[SevenNet-0 (machine-learned potential)] MgGeF6 (space group P-31c): frequency of the lowest Γ-point optical mode (negative values denote imaginary frequencies) = 99.09 1/cm
[WC] TaFe2Al (space group P4/mmm): frequency of the lowest Γ-point optical mode (negative values denote imaginary frequencies) = 152.9 1/cm